Calculated properties

crystal & symmetry & system & method & remark & surface energy [J/m2] \\
\hline
tetragonal CoAgCu4 & P4mm, No. 99 & (110)-oriented surface, 7.3 Å thick layer & r²SCAN+rVV10 & - & 1.77 \\
Y2IrGe & P21/m & (100) surface, 10.7 Å film & r2SCAN & - & 1.19 \\
orthorhombic La2HfZrPt2 & Ibam, No. 72 & (001)-oriented surface, 4.7 Å thick layer & HSE06 & doubtful: it includes the strain energy of another functional's geometry & 1.19 \\
tetragonal IrRhCoAl3 & P4mm, No. 99 & (110)-oriented surface, 4.2 Å thick layer & HSEsol & doubtful: it includes the strain energy of another functional's geometry & 2.32 \\
orthorhombic MgCd2Hg2Te5 & Imm2, No. 44 & (010)-oriented surface, 9.2 Å thick layer & optB88-vdW & doubtful: it includes the strain energy of another functional's geometry & 0.34 \\
tetragonal YSc4N5 & I4/m, No. 87 & (100)-oriented surface, 10.8 Å thick layer & r2SCAN & - & 1.75 \\
hexagonal Mg2IrAl3 & P63/mmc, No. 194 & (10-10)-oriented surface, 9.1 Å thick layer & r²SCAN+D3(BJ)-ATM & - & 1.17 \\
tetragonal K2CuO2 & I4/mmm, No. 139 & (110)-oriented surface, 10.9 Å thick layer & r2SCAN & - & 0.19 \\
cubic NaCaCoH6 & F-43m, No. 216 & (110)-oriented surface, 9.8 Å thick layer & HSE06 & - & 0.58 \\
tetragonal FeCoPd2 & I4/mmm, No. 139 & (100)-oriented surface, 5.6 Å thick layer & PBEsol & - & 2.23 \\
orthorhombic MgSi2O5 & Cmcm, No. 63 & (001)-oriented surface, 4.8 Å thick layer & MS0 & doubtful: it includes the strain energy of another functional's geometry & 0.97 \\
orthorhombic KZrF5 & Immm, No. 71 & (001)-oriented surface, 4.6 Å thick layer & LDA & doubtful: it includes the strain energy of another functional's geometry & 0.27 \\
monoclinic AgBS2 & C2/c, No. 15 & (001)-oriented surface, 6.9 Å thick layer & HSE06 & - & 0.25 \\
monoclinic Pb5SnS6 & P2/m, No. 10 & (110)-oriented surface, 7.2 Å thick layer & LDA & doubtful: it includes the strain energy of another functional's geometry & 0.57 \\
orthorhombic In2Ga3As3Sb2 & Imm2, No. 44 & (100)-oriented surface, 8.5 Å thick layer & r²SCAN+SOC & doubtful: it includes the strain energy of another functional's geometry & 0.50 \\
monoclinic lanthanum scandate (LaScO3) & P21/m, No. 11 & (001)-oriented surface, 6.4 Å thick layer & LDA & doubtful: it includes the strain energy of another functional's geometry & 0.69 \\
Ti3TaW4 & Cmm2 & (010) surface, 9.0 Å film & r2SCAN & - & 2.72 \\
NiFe2Se4 & C2/m & (001) surface, 10.4 Å film & PBEsol & - & 1.31 \\
trigonal La2AgIn3 & P3m1, No. 156 & (11-20)-oriented surface, 4.9 Å thick layer & r2SCAN & - & 1.01 \\
V8Au & I4/mmm & (100) surface, 13.3 Å film & PBEsol & doubtful: a missing or small moment may come from starting with too little spin, or none & 3.08 \\
trigonal Y3PdAg2 & P-3m1, No. 164 & (11-20)-oriented surface, 5.0 Å thick layer & HSE06 & doubtful: it includes the strain energy of another functional's geometry & 0.99 \\
ScAu8Ga2 & P-1 & (010) surface, 9.8 Å film & HSE06 & doubtful: it includes the strain energy of another functional's geometry & 0.93 \\
tetragonal W2Al5 & P4/mbm, No. 127 & (100)-oriented surface, 4.6 Å thick layer & r2SCAN & - & 2.09 \\
cubic K3ReH6 & Fm-3m, No. 225 & (110)-oriented surface, 9.0 Å thick layer & PBEsol+SOC & doubtful & 0.35 \\